DFT results

crystal & method & remark & result \\
\hline
Mo (110) on top of BaF$_2$ (110) & r2SCAN+rVV10 & this method failed a lab check: a work of adhesion's change between two substrates & work of separation 0.570 J/m2; work of adhesion W$_{ad}$ (at most 2γ_metal) 0.566 J/m2; contact angle 146 degrees \\
TaN (10-10) (P-62m) covered by cubic FeCo (110) & r2SCAN+rVV10 & - & work of separation 3.91 J/m2; shortest film–substrate distance 2.02 angstrom \\
cubic CoSi$_2$ (110) covered by β-DyH$_2$ (110), lattice match 4 & r2SCAN+rVV10 & - & work of separation 2.66 J/m2; shortest film–substrate distance 1.68 angstrom; work function of the film minus that of the substrate -3.16 eV \\
Sb (0001) on top of tetragonal zirconia-type HfO$_2$ (101) & r2SCAN+rVV10 & this method failed a lab check: a work of adhesion's change between two substrates & work of separation 0.340 J/m2; work of adhesion W$_{ad}$ (at most 2γ_metal) 0.344 J/m2; contact angle 81.7 degrees \\
Fm-3m Al(100) on I4/mmm SrGa4(101), fit 4 & r2SCAN+rVV10 & - & work of separation 1.70 J/m2; shortest film–substrate distance 2.45 angstrom; work function of the film minus that of the substrate 0.333 eV \\
orthorhombic TcP$_3$ (100) covered by rutile-type CoF$_2$ (110) & r2SCAN+rVV10 & - & work of separation 0.979 J/m2; shortest film–substrate distance 2.23 angstrom; interfacial dipole energy 1.00 eV \\
Sb(0001) on CaCO3(10−14) (calcite structure) & r2SCAN+rVV10 & this method failed a lab check: a work of adhesion's change between two substrates & work of separation 0.270 J/m2; work of adhesion W$_{ad}$ (at most 2γ_metal) 0.269 J/m2 \\
monoclinic AlNbO$_4$ (110) covered by B3 AlSb (110) & r2SCAN+rVV10 & - & work of separation 0.788 J/m2; shortest film–substrate distance 1.85 angstrom; interfacial dipole energy 0.779 eV \\
monoclinic LuTaO$_4$ (010) covered by hexagonal Cr$_2$AlC (0001) & r2SCAN+rVV10 & this method failed a lab check: work of separation & work of separation 1.71 J/m2 \\
I41/amd Sn(100) on I-4 Zr3Te(101) & r2SCAN+rVV10 & - & work of separation 2.02 J/m2; shortest film–substrate distance 2.85 angstrom; work function of the film minus that of the substrate 0.572 eV \\
C2/c CaGa4O7(110) on P-3m1 Ge2As2Te5(0001) & r2SCAN+rVV10 & - & work of separation 0.540 J/m2; shortest film–substrate distance 2.57 angstrom; interfacial dipole energy 0.603 eV \\
fcc Cu (110) covered by B2 LiTl (110), lattice match 3 & r2SCAN+rVV10 & - & work of separation 2.04 J/m2; shortest film–substrate distance 2.64 angstrom; work function of the film minus that of the substrate -1.02 eV \\